Calculated properties

HF-induced splitting of the Si–N bond in a water-solvated silicon nitride cluster (Si(OH)₃-NHSiH₃), without additional explicit water molecules, etchant 1 mol L⁻¹, associative route / PBE0-D3(BJ)/SMD//B3LYP-D4 (remark: this method missed its lab check; ωB97M-V's Si-N barriers are far below those from measured etch rates) / largest free energy barrier at 25 °C measured from the reactants or any preceding minimum: 50.6 kJ mol⁻¹ / log10 of the pseudo-first-order Eyring rate constant per bond in s⁻¹ at 25 °C and 1 mol/L etchant: 3.9